Computed values

compound, space group, method, remark, result
Im3̄m Li(110) deposited on P6̄m2 MoC(112̄0), -, r2SCAN+rVV10, -, work of separation 2.42 J/m^2; closest atomic contact across the interface 2.24 Å; work function difference (film minus the substrate) -1.03 eV
Fd3̄m MgAl₂O₄(111) deposited on C2/c Ta₂O₅(100), -, r2SCAN+rVV10, -, work of separation 2.62 J/m^2; closest atomic contact across the interface 1.96 Å; potential step due to the interface dipole -3.66 eV
"Pca21 Bi2MoO6(110) on P63/mmc MoSe2(0001), fit 2", -, r2SCAN+rVV10 with HSE06 band edges, -, barrier height for holes going from the film to the substrate -1.53 eV; barrier height for electrons going from the substrate to the film 0.119 eV
Cm ScAl3N4(010) [wurtzite (11-20)] on Pna21 ZnGeN2(010), -, r2SCAN+rVV10 with HSE06 band edges, -, barrier height for holes going from the film to the substrate -0.724 eV; barrier height for electrons going from the substrate to the film 1.05 eV
F4̄3m ScPtSb(110) on top of I4̄2m Zr₃GeO₈(101), -, r2SCAN+rVV10 with HSE06 band edges, -, barrier height for holes going from the film to the substrate 4.00 eV; barrier height for electrons going from the substrate to the film -0.935 eV
1L SnO/ZrTe₂ interface, -, r2SCAN+rVV10, -, ideal work of separation (unrelaxed) 0.218 J/m^2; vertical distance between the monolayer and the surface 3.69 Å; WF of the contact 5.02 eV; ΔE_vac on adding the sheet -0.183 eV
monolayer YOI stacked on monolayer HfS₂, -, r2SCAN+rVV10, -, interlayer binding energy 12.0 meV/Å^2; vertical distance between the layers 3.57 Å; interface dipole barrier -0.0876 eV
Be on AlSb(001), -, r2SCAN with HSE06 band edges, this method failed a lab check: a barrier's change between two contacts on one III–V crystal; this method failed a lab check: a barrier's change between two nitrides or other such compounds on Si or Ge, Schottky barrier to the conduction band 0.990 eV; Schottky barrier to the valence band 0.581 eV
Fm3̄m Cu(100) deposited on I4mm BaSrTi₂O₆(110) [perovskite (100)], -, r2SCAN+rVV10, -, closest atomic contact across the interface 2.03 Å; potential step due to the interface dipole 0.426 eV
P3̄m1 Ge₂As₂Te₅(0001) on top of P6₃/mmc MoTe₂(0001), -, r2SCAN+rVV10 with HSE06 band edges, -, barrier height for holes going from the film to the substrate 0.436 eV; barrier height for electrons going from the substrate to the film -0.320 eV
"Si/Si₀.₅₆₂₅Ge₀.₄₃₇₅ interface, pseudomorphic on Si₀.₇₅Ge₀.₂₅(001)", -, HSE06 with spin–orbit coupling, -, barrier height for electrons going from the first layer to the second layer 0.307 eV; barrier height for holes going from the first layer to the second layer -0.333 eV; computed Eg(first layer) 0.961 eV; computed Eg(second layer) 0.936 eV
P6₃mc CdSe(101̄0) deposited on R3̄m LaCuO₂(011̄2), -, r2SCAN+rVV10, -, work of separation 0.660 J/m^2; closest atomic contact across the interface 2.22 Å; potential step due to the interface dipole 1.19 eV
interface between Mn₃Ti and amorphous ZrO₂, -, r²SCAN, a learned potential made the glass, electrode work function (WF) after interface cleavage 3.81 eV; work of separation W_sep without relaxation 3.74 J/m^2
P3̄m1 Sb₂Te(0001) deposited on P3̄m1 SrMg₂As₂(0001), -, r2SCAN+rVV10, -, closest atomic contact across the interface 2.93 Å; potential step due to the interface dipole 0.471 eV
Mg(0001) bonded to YOF(0001), -, r2SCAN+rVV10, -, interface distance d_int 2.17 Å
Fm3̄m TiN(100) on an I4̄2d CdSnAs₂(100) substrate, -, r2SCAN+rVV10 with HSE06 band edges, this method failed a lab check: a barrier's change between two metals on one substrate, Schottky barrier to the conduction band -0.134 eV; Schottky barrier to the valence band 0.325 eV
Fm3̄m CaF₂(110) on top of Pnma MoO₃(100), -, r2SCAN+rVV10 with HSE06 band edges, -, barrier height for holes going from the film to the substrate 1.01 eV; barrier height for electrons going from the substrate to the film 7.30 eV
Fm3̄m Al(100) deposited on Cmcm CaTi₂O₄(001), -, r2SCAN+rVV10, -, work of separation 1.50 J/m^2; closest atomic contact across the interface 1.80 Å; work function difference (film minus the substrate) 1.55 eV
P6₃/mmc MnAs(101̄0) deposited on Cmcm TiSi₂(010), -, r2SCAN+rVV10, -, work of separation 1.98 J/m^2; closest atomic contact across the interface 2.42 Å; work function difference (film minus the substrate) 1.19 eV
"Si₀.₆₂₅Ge₀.₃₇₅/Si interface, pseudomorphic on Si₀.₇₅Ge₀.₂₅(001)", -, HSE06 with spin–orbit coupling, -, barrier height for electrons going from the first layer to the second layer -0.284 eV; barrier height for holes going from the first layer to the second layer 0.269 eV; computed Eg(first layer) 0.976 eV; computed Eg(second layer) 0.961 eV
C2/m BaBiO₃(111) on top of I4̄2d AgAlTe₂(110), -, r2SCAN+rVV10 with HSE06 band edges, -, barrier height for holes going from the film to the substrate -0.247 eV; barrier height for electrons going from the substrate to the film -1.62 eV
cadmium gallium oxide (CdGa₂O₄), "Pnma, #62", HSE, -, "Nv*K* (electrons, HSE06) 1; me* (HSE06, lightest direction) 0.23 m_0; HSE06 electron effective mass along the heaviest direction 0.24 m_0; minimum vertical separation between the two lowest conduction bands near the CBM (HSE06) 2.25 eV; assured electron Fermi-surface complexity factor Nv*K* at the HSE06 level 1; assured electron DOS mass mde calculated with the HSE06 hybrid functional 0.23 m_0"
"GaAs₀.₅P₀.₅/In₀.₄₃₇₅Al₀.₁₈₇₅Ga₀.₃₇₅As interface, pseudomorphic on GaAs(001)", -, HSE06 with spin–orbit coupling, -, barrier height for electrons going from the first layer to the second layer -0.460 eV; barrier height for holes going from the first layer to the second layer -0.201 eV; computed Eg(first layer) 1.73 eV; computed Eg(second layer) 1.07 eV
bilayer La2PI2, -, r2SCAN+rVV10, this method failed a lab check: normal stiffness, kn 33.9 GPa/nm